First-principles data

Al(CH3)3Cl* → Al(CH3)2Cl* + CH3* on Rh(111) by harmonic transition-state theory on rev-vdW-DF2 (remark: this method missed its lab check on barriers; an earlier saddle may be higher) -> log10 of the backward rate constant in s⁻¹ (300 °C, per site at unit coverages) 1.8
(Mg, Si)-codoped w-AlN with Mg on 16.7% and Si on 16.7% of cation sites, film orientation (0001), -3% biaxial strain, Al32Mg8Si8N48 simulation cell, one quasi-random structure by r2SCAN+rVV10 (remark: not checked against measurements) -> lattice constant a 3.023 Å, lattice constant c 5.068 Å